We ran HSE on the (001) surface of TiTaSn intermetallic in I4/mmm (7.3 Å slab) and found that its electronic DOS in a window of about ±0.2 eV centered on the Fermi energy is 0.552 states/eV per atom. We ran GGA-PBEsol on Mg3Zn2Sn intermetallic in P4/mmm and found that its lowest optical-branch frequency at the BZ center (negative for an imaginary mode) is 53.22 cm-1. We ran GGA-PBEsol on V3Ru2Fe2 intermetallic in R-3m and found that its calculated energy gap is 0.0 eV. We ran LDA on the neutral F vacancy in palladium trifluoride in R-3c (supercell size: 32 atoms, chemical potential limit: Pd-rich) (remark: doubtful: it includes the strain energy of another functional's geometry) and found that its defect formation enthalpy ΔHf is 1.0 eV. When Ge substituting for In in InBi in P-6m2 (1 in 18) is calculated with r²SCAN (remark: doubtful), the substitutional energy is 0.4 eV. When neutral antisite In on the P sublattice (next to 4 In) in In5GaP2As4 in P3m1 (36-atom cell, μi = μi(pure element)) is calculated with AM05 (remark: doubtful: it includes the strain energy of another functional's geometry), the defect formation enthalpy ΔHf is 2.3 eV. When a substitutional Sr impurity at the Ba site in BaH5O3Cl in P4/nmm (site fraction 1/4) is calculated with r²SCAN+D3(BJ), the unit cell dimension a is 4.460 Å, the length of lattice vector c is 11.29 Å, the average bond length at the dopant site (4 nearest neighbors) is 2.606 Å and the relative change in volume per atom is -1.936 %. When a substitutional P impurity at the Se site (next to 3 Ti) in TiSn2S2Se4 in P-3m1 (site fraction 1/16) is calculated with LDA (remark: doubtful: it includes the strain energy of another functional's geometry), the substitutional energy is 1.5 eV.